DFT results

When a neutral S-on-Sb antisite (next to 3 S and 3 Te) in Ge2S3Sb4Te5 (space group Cm, #8) (42-atom supercell) is calculated with r2SCAN+rVV10, the mean radial displacement of the defect's first coordination shell (positive outward) is 0.135 Å and the maximum atomic displacement in the host lattice is 0.446 Å.
When a neutral vacant Pd site (next to 6 Bi) in BaBi3Pd2 (space group R-3m, #166) (24-atom supercell) is calculated with r2SCAN, the mean radial displacement of the defect's first coordination shell (positive outward) is 0.023 Å and the maximum atomic displacement in the host lattice is 0.031 Å.
When a neutral Si-on-Sn antisite (site 5 of 5) in Ge3Si4Sn5 (space group Pm, #6) (24-atom supercell) is calculated with r2SCAN, the mean radial displacement of the defect's first coordination shell (positive outward) is -0.152 Å and the maximum atomic displacement in the host lattice is 0.183 Å.
We ran r2SCAN on a neutral Pt vacancy in Mg5Pt4Zn4 (space group P-1) (26-atom cell) and found that its mean radial displacement of the defect's first coordination shell (positive outward) is 0.012 Å and its maximum atomic displacement in the host lattice is 0.228 Å.